Computed values

## Fe1 K1 O6 Ti2 (space group C2/c)
LDA+U results
remark: not the ground state
highest spin moment of any atom: 4.080 Bohr magnetons

## Cu3 Hf1 Ti1 (space group P4/nmm)
GGA-PBEsol results
E_form: -0.14 eV atom⁻¹